We ran DFT (PBEsol) on NbZr2HfO8 (P-4m2, #115) (-3% isotropic strain within the (110) plane) and found that its energy relative to the unstrained structure is 29.04 meV atom⁻¹ and its ⟨σ∥⟩ (tension positive) is -15.03 GPa.

We ran DFT (PBEsol) on TaNbAsP (Imm2) (+6.75% shear strain between [001] and [010]) and found that its energy relative to the unstrained structure is 26.88 meV atom⁻¹ and its τ is 7.943 GPa.

We ran DFT (PBE) on GaAlAsSb (R3m) (+3% biaxial strain in the (0001) plane, other dimensions held) (remark: doubtful: it includes the strain energy of another functional's geometry) and found that its energy relative to the unstrained structure is -1.130 meV atom⁻¹.

We ran MACE-MPA-0 (machine-learned potential) on rock-salt HfC (Fm-3m) (+3% biaxial strain in the (110) plane, other dimensions held) and found that its energy relative to the unstrained structure is 45.02 meV atom⁻¹ and its ⟨σ∥⟩ (tension positive) is 17.32 GPa.